{"compound": "RbNaZnTe₂", "space_group": "C2/c", "method": "PBEsol", "formation energy [eV atom⁻¹]": -0.74}
{"compound": "TiP-type HfAs", "system": "+2% (0001) biaxial strain", "method": "r²SCAN", "N(E) within ~0.2 eV of EF [states/eV per atom]": 0.312, "strain energy per atom [meV per atom]": 9.085, "average in-plane stress (tensile positive) [GPa]": 3.632}
{"compound": "xenon (Xe)", "space_group": "Fmmm", "method": "vdW-DF3-opt2", "total energy with respect to the body-centered cubic phase [meV per atom]": 19.13}
{"compound": "MgVO₃", "space_group": "R3̄", "system": "antiferromagnetic order between adjacent (101̄0) planes", "method": "r²SCAN", "largest atomic spin magnetic moment [Bohr magnetons]": 0.778, "energy relative to the ferromagnetically initialized configuration [meV per V atom]": -101.0}